Computed values

DFT-r2SCAN run on barite-type SrBeF₄ finished: density = 3.94 g/cm³, energy above competing phases = 13 meV/atom
DFT-r2SCAN run on LiBe₄ [P-3m1] finished: density = 1.61 g/cm³, energy above competing phases = 118 meV/atom, cohesive energy = 3.24 eV/atom, states at Fermi level = 0.14 per eV per atom
DFT-r2SCAN run on Pb2UO5 [C2/c] finished: density = 9.09 g/cm³, energy above competing phases = 17 meV/atom, cohesive energy = 5.47 eV/atom
DFT-r2SCAN run on LuTcMn₂B₂ [Cmmm] finished: density = 8.78 g/cm³, energy above competing phases = 90 meV/atom, cohesive energy = 5.27 eV/atom, states at Fermi level = 0.40 per eV per atom
DFT-r2SCAN run on NaGa₅Ti₂O₁₂ [Pbam] finished: density = 4.99 g/cm³, energy above competing phases = -3 meV/atom, cohesive energy = 5.40 eV/atom
DFT-r2SCAN run on NaRaAu [Cmcm] finished: density = 6.51 g/cm³, energy above competing phases = 26 meV/atom, cohesive energy = 2.44 eV/atom, states at Fermi level = 0.64 per eV per atom
r2SCAN+rVV10 run on Sr2PtZnGe2 [Pmmn] finished: density = 6.69 g/cm³, cohesive energy = 4.05 eV/atom, states at Fermi level = 0.484 per eV per atom
DFT (LDA) run on LaGeSi [P-3m1] finished: density = 6.12 g/cm³, states at Fermi level = 0.33 per eV per atom
r2SCAN+rVV10 run on Ba₃SnS [Pnma] finished: density = 4.84 g/cm³, cohesive energy = 4.00 eV/atom
DFT-r2SCAN run on Ce₂AsON [P3m1] finished: density = 6.91 g/cm³, energy above competing phases = -13 meV/atom, cohesive energy = 5.95 eV/atom
DFT-r2SCAN run on RaBa [P-6m2] finished: density = 4.33 g/cm³
DFT-r2SCAN run on ScMg6In3B8 [P-6m2] finished: density = 4.15 g/cm³, energy above competing phases = 30 meV/atom, cohesive energy = 4.20 eV/atom, states at Fermi level = 0.25 per eV per atom